Calculated properties

At the r2SCAN level, the (021) surface plane of Al5 Ru6 W1 in Cmmm, No. 65 (terminated by a half-occupied layer of Al over Ru, Al, Ru, Al, Ru and W) shows a work function Φ of 4.61 eV.
According to r2SCAN with HSE06 band edges, $\mathrm{V_{O}}$ in Bi2 Cu1 O6 Sb1 in P2$_{1}$/c, No. 14 (lattice site 4e (0.33, 0.72, 0.44), growth environment where the defect forms most readily) (remark: further charges may be stable) has a formation energy E$_{f}$ of the defect with charge +2 for a Fermi level at the top of the valence band of -0.74 eV and a formation energy E$_{f}$ of the defect with charge 0 for a Fermi level at the top of the valence band of 1.52 eV.
At the r2SCAN+U level, a chemically disordered alloy of Fe$_{0.5}$Al$_{0.5}$BO$_{3}$ in R$\bar{3}$c, No. 167 shows a mean atomic volume of 8.5 Å³/atom.
According to HSE06, the (10$\bar{1}$) surface plane of Gd2 O11 Ti4 in C2/c, No. 15 (terminated by O over O and Gd, from the bulk band edges) has an E$_{vac}$ − E$_{VBM}$ of 8.29 eV.
At the r2SCAN with HSE06 band edges level, Sn on Te's site in α-TeO2 in P41212 (remark: further charges may be stable) shows a number of unpaired spins in charge state 0 of 0.00, a number of unpaired spins in charge state -1 of 1 and a number of unpaired spins in charge state -2 of 0.00.
At the r2SCAN with HSE06 band edges level, $\mathrm{Al_{Si}}$ in monoclinic BaSi$_{2}$O$_{5}$ (Wyckoff position 8f (0.24, 0.38, 0.18)) shows a zero-phonon line for electron capture in charge state 0 of 4.91 eV, a lattice relaxation energy for electron capture by the 0 charge state of 1.68 eV, an average vibrational quantum for electron capture by a centre of charge 0 of 57 meV, a classical electron capture barrier ΔE$_{b}$ (initial charge 0) of 1.56 eV, a photoluminescence peak energy for radiative recombination of a conduction-band electron with the defect in charge state 0 of 3.23 eV and a PL band width W(300 K) for electron capture by the 0 state of 0.81 eV.
According to r2SCAN, a random alloy of Cd0.375Zn0.625GeP2 in I-42d has a mean atomic volume of 20.9 Å³/atom.
At the HSE06 level, the (310) surface plane of O9 P2 V1 Zn2 in I4cm, No. 108 (terminated by O over O, O and ZnOP, from the bulk band edges) shows an electron affinity of 3.89 eV.
According to r2SCAN+U, F6 V1 Zr1 in Fm$\bar{3}$m, No. 225 has a distance between the nearest zirconium and fluorine atoms of 2.01 Å and a distance between the nearest vanadium and fluorine atoms of 2.07 Å.
At the r2SCAN level, C/Ti site exchange in C1 Ti2 in Fd$\bar{3}$m, No. 227 (charge: 0) (remark: ends as another defect, in which an exchanged atom lies far from the site that it was given) shows an energy cost of swapping two nearby atoms of 11.06 eV.
At the r2SCAN level, the (112) surface of SrCu2(BO3)2 in I4/mcm (ending in O (out of 3 O) over B, 2 O, Cu, 2 O (out of 3 O) and Sr2Cu2B2O2, from the bulk band edges) shows an E$_{vac}$ − E$_{VBM}$ of 5.61 eV.
According to r2SCAN+rVV10, the ($\bar{1}$11) surface plane of C$_{12}$H$_{12}$Br$_{3}$N$_{2}$Sb in P$\bar{1}$, No. 2 (terminated by H (out of CH$_{2}$) over H, a half-occupied layer of H, a half-occupied layer of H, CH (out of CH$_{2}$) and C, from the bulk band edges) has an E$_{vac}$ − E$_{VBM}$ of 5.45 eV.